PBEsol run on Rh2Co4Pt in R3m finished: net magnetization = 1.15 μB/atom